According to PET-OMAD-S (machine-learned potential), monoclinic BePSbSn (Cc, no. 9) has a bulk modulus of 60 GPa.
At the vdW-DF2 level, cubic BaO$_{3}$Sb (Pm$\bar{3}$m, no. 221) (at p = 2 GPa) shows a bulk modulus of 120 GPa.
According to PBEsol, tetragonal Ba$_{3}$OP$_{2}$Zn (P4/mmm, no. 123) has a bulk modulus of 39 GPa.
According to PBEsol, hexagonal PbPd$_{2}$ (P6$_{3}$/mmc, no. 194) has a bulk modulus of 142 GPa.
According to MACE-MPA-0 (machine-learned potential), CaCoNiSi2 (P42/mmc) has a bulk modulus of 98 GPa.
At the LDA+U level, trigonal ILiNiO$_{6}$ (P312, no. 149) shows a bulk modulus of 90 GPa.
According to MACE-MPA-0 (machine-learned potential), Ir2CoAl4 (P4/mmm) has a bulk modulus of 174 GPa.
At the MACE-MPA-0 (machine-learned potential) level, Pd2P (Cmc21) shows a bulk modulus of 139 GPa.
At the r2SCAN level, orthorhombic AsSbSiZn (I2$_{1}$2$_{1}$2$_{1}$, no. 24) shows a bulk modulus of 66 GPa.
At the MACE-MPA-0 (machine-learned potential) level, rhombohedral C$_{2}$FeMgO$_{6}$ (R$\bar{3}$, no. 148) shows a bulk modulus of 107 GPa.
According to PBEsol, rhombohedral CdHg$_{3}$S$_{2}$Te$_{2}$ (R3m, no. 160) has a bulk modulus of 48 GPa.
At the r2SCAN level, rhombohedral B$_{2}$BaHfO$_{6}$ (R$\bar{3}$, no. 148) shows a bulk modulus of 101 GPa.
According to r2SCAN, cubic NNbZr$_{3}$ (Pm$\bar{3}$m, no. 221) has a bulk modulus of 156 GPa.
At the PET-MAD-S 1.6 (machine-learned potential) level, MgZn5S6 (C222) shows a bulk modulus of 72 GPa.
According to PET-OMat-S (machine-learned potential), TaAu2Cu (P4/mmm) has a bulk modulus of 154 GPa.
At the PET-OMat-S (machine-learned potential) level, V4CoSe8 (C2/m) shows a bulk modulus of 48 GPa.